Simulation summary

Within SevenNet-0 (machine-learned potential), Be$_{3}$Zn$_{3}$Se$_{5}$Te (P3m1, No. 156) is found to have a formation enthalpy of -0.65 eV/atom.
Within r2SCAN+rVV10, FeCu3 (I4/mmm) is found to have a net magnetic moment μ of 0.78 Bohr magnetons per atom.